Dy$_2$GeO$_5$ in C2/c, No. 15 | r2SCAN meta-GGA | d$_{NN}$(Ge–O): 1.73 Å | d$_{NN}$(Dy–O): 2.20 Å
Na$_4$AgCl$_5$ in Immm, No. 71 | r2SCAN meta-GGA | d$_{NN}$(Na–Cl): 2.78 Å | d$_{NN}$(Ag–Cl): 2.79 Å
AgGaAl in P3m1, No. 156 | r2SCAN meta-GGA | d$_{NN}$(Ag–Al): 2.72 Å | d$_{NN}$(Ga–Al): 2.75 Å
Cs$_2$HgIn$_2$Br$_6$ in P$\bar{1}$, No. 2 | r2SCAN+rVV10 | d$_{NN}$(In–Br): 2.57 Å | d$_{NN}$(Cs–Br): 3.62 Å | d$_{NN}$(Hg–Br): 3.65 Å
Mg$_3$ZnGa$_3$Ge$_2$ in P$\bar{6}$2m, No. 189 | r2SCAN meta-GGA | d$_{NN}$(Ga–Ge): 2.61 Å | d$_{NN}$(Zn–Ga): 2.64 Å | d$_{NN}$(Mg–Zn): 2.79 Å
RhPd3Sb2 in C2/m | r2SCAN meta-GGA | d$_{NN}$(Pd–Sb): 2.65 Å | d$_{NN}$(Rh–Sb): 2.68 Å
ScGa$_6$Al$_2$ in P2$_1$/c, No. 14 | r2SCAN meta-GGA | d$_{NN}$(Ga–Al): 2.65 Å | Ga–Ga nearest-neighbor distance: 2.65 Å | d$_{NN}$(Sc–Ga): 2.79 Å
Sr$_{12}$Pd$_6$In in Im$\bar{3}$, No. 204 | r2SCAN meta-GGA | Pd–Pd nearest-neighbor distance: 2.67 Å | d$_{NN}$(Sr–Pd): 3.02 Å | d$_{NN}$(Sr–In): 3.92 Å
LaGd(PO$_4$)$_2$ in I$\bar{4}$m2, No. 119 | r2SCAN meta-GGA | d$_{NN}$(P–O): 1.54 Å | d$_{NN}$(Gd–O): 2.40 Å | d$_{NN}$(La–O): 2.43 Å
Ba4Cr2NbS9 in P321 | r2SCAN meta-GGA | d$_{NN}$(Cr–S): 2.37 Å | d$_{NN}$(Nb–S): 2.46 Å | d$_{NN}$(Ba–S): 3.08 Å
Ca$_2$InBi$_3$ in C2/c, No. 15 | r2SCAN+rVV10 | Bi–Bi nearest-neighbor distance: 3.17 Å | d$_{NN}$(In–Bi): 3.19 Å | d$_{NN}$(Ca–Bi): 3.20 Å
La2PdCu3 in Fmmm | r2SCAN meta-GGA | Cu–Cu nearest-neighbor distance: 2.44 Å | d$_{NN}$(Pd–Cu): 2.57 Å | d$_{NN}$(La–Cu): 3.13 Å | d$_{NN}$(La–Pd): 3.16 Å
Y$_3$PS$_2$ in Immm, No. 71 | r2SCAN meta-GGA | d$_{NN}$(Y–P): 2.75 Å | d$_{NN}$(Y–S): 2.79 Å
NaGaBr$_4$ (sodium tetrabromogallate) in Pnma, No. 62 | r2SCAN+rVV10 | d$_{NN}$(Ga–Br): 2.32 Å | d$_{NN}$(Na–Br): 2.93 Å
Sc$_6$RhCu$_5$ in Cmmm, No. 65 | r2SCAN meta-GGA | d$_{NN}$(Sc–Cu): 2.78 Å | d$_{NN}$(Sc–Rh): 2.79 Å
V$_8$MoCr$_2$ in C2/m, No. 12 | r2SCAN meta-GGA | d$_{NN}$(V–Cr): 2.50 Å | V–V nearest-neighbor distance: 2.50 Å | d$_{NN}$(V–Mo): 2.59 Å
KCdIn6 in P4/mmm | r2SCAN meta-GGA | In–In nearest-neighbor distance: 2.85 Å | d$_{NN}$(Cd–In): 2.99 Å | d$_{NN}$(K–In): 3.89 Å
ScZrIr in Pnma, No. 62 | r2SCAN meta-GGA | d$_{NN}$(Zr–Ir): 2.65 Å | d$_{NN}$(Sc–Ir): 2.66 Å
Pd$_2$CuZn$_3$ in P4/mmm, No. 123 | r2SCAN meta-GGA | d$_{NN}$(Cu–Zn): 2.53 Å | d$_{NN}$(Pd–Zn): 2.62 Å
SrMg$_2$Au$_2$Sn$_2$ in R$\bar{3}$m, No. 166 | r2SCAN meta-GGA | d$_{NN}$(Au–Sn): 2.78 Å | d$_{NN}$(Mg–Au): 2.81 Å | d$_{NN}$(Sr–Sn): 3.43 Å
Ba$_3$FeTc$_2$O$_9$ in P$\bar{3}$m1, No. 164 | r2SCAN+U | d$_{NN}$(Tc–O): 1.96 Å | d$_{NN}$(Fe–O): 2.05 Å | d$_{NN}$(Ba–O): 2.83 Å
Na3Mn3USe8 in R-3m, no. 166 | r2SCAN meta-GGA | d$_{NN}$(Mn–Se): 2.63 Å | d$_{NN}$(U–Se): 2.76 Å | d$_{NN}$(Na–Se): 2.99 Å
AgAs$_2$Se$_2$Br$_2$ in C2/m, No. 12 | r2SCAN+rVV10 | d$_{NN}$(As–Se): 2.50 Å | d$_{NN}$(Ag–Br): 2.74 Å
TlCaPuBr6 in P-31c | r2SCAN+U | d$_{NN}$(Pu–Br): 2.89 Å | d$_{NN}$(Ca–Br): 2.90 Å | d$_{NN}$(Tl–Br): 3.34 Å